Calculated properties

ionizing collision of an electron with a free WH2Cl3 molecule producing WHCl3 + H⁺ + 2e; CCSD(T)//ωB97X-D3(BJ) (remark: not checked against measurements; a structure keeps a stray imaginary mode); Eth (thermochemical, 0 K): 15.80 eV
gas-phase dissociative ionization e⁻ + RuCpH → RuH⁺ + Cp + 2 e⁻; PBE0-D3(BJ)//ωB97X-D3(BJ) (remark: not checked against measurements; a ground state's spin is unsure); Eth (thermochemical, 0 K): 11.87 eV
gas-phase dissociative ionization e⁻ + AsMe2(NCO) → AsMe(NCO)⁺ + CH3 + 2 e⁻; PBE0-D3(BJ)//ωB97X-D3(BJ) (remark: not checked against measurements); Eth (thermochemical, 0 K): 10.63 eV
the gas-phase dissociative ionization e⁻ + Mo(OH)4 → Mo(OH)3 + OH⁺ + 2 e⁻; ωB97M-V//ωB97X-D3(BJ) (remark: not checked against measurements); Eth (thermochemical, 0 K): 16.56 eV
the gas-phase dissociative ionization e⁻ + Mo(O)EtCl → MoOCl + C2H5⁺ + 2 e⁻; B2GP-PLYP-D3(BJ)//ωB97X-D3(BJ) (remark: not checked against measurements; a ground state's spin is unsure); Eth (thermochemical, 0 K): 10.82 eV
the gas-phase dissociative ionization e⁻ + PH2 → PH⁺ + H + 2 e⁻; B2GP-PLYP-D3(BJ)//ωB97X-D3(BJ) (remark: not checked against measurements); Eth (thermochemical, 0 K): 13.25 eV
the gas-phase dissociative ionization e⁻ + MoO2Cl2(OMe2) → MoOCl2(OMe2) + O⁺ + 2 e⁻; r²SCAN-D4//ωB97X-D3(BJ) (remark: not checked against measurements); Eth (thermochemical, 0 K): 19.72 eV
gas-phase dissociative electron attachment e⁻ + Ge(allyl)Me3 → Ge(allyl)Me2 + CH3⁻; B2GP-PLYP-D3(BJ)//ωB97X-D3(BJ) (remark: not checked against measurements); Eth (thermochemical, 0 K): 3.42 eV
gas-phase dissociative electron attachment e⁻ + Ir(EtCp)(C2H4)2 → Ir(EtCp)(C2H4)⁻ + C2H4; B2GP-PLYP-D3(BJ)//ωB97X-D3(BJ) (remark: not checked against measurements); Eth (thermochemical, 0 K): 1.42 eV
gas-phase electron-impact dissociative ionization e + GeH(NH2)2 → Ge(NH2)2⁺ + H + 2e; PBE0-D3(BJ)//ωB97X-D3(BJ) (remark: not checked against measurements); Eth (thermochemical, 0 K): 9.75 eV
gas-phase dissociative ionization e⁻ + MoCl4(OiPr) → MoCl3(OiPr)⁺ + Cl + 2 e⁻; PBE0-D3(BJ)//ωB97X-D3(BJ) (remark: not checked against measurements); Eth (thermochemical, 0 K): 10.24 eV
Cl-loss channel forming B(OH)2⁻ in DEA to gaseous BCl(OH)2; r²SCAN-D4//ωB97X-D3(BJ) (remark: not checked against measurements); Eth (thermochemical, 0 K): 4.83 eV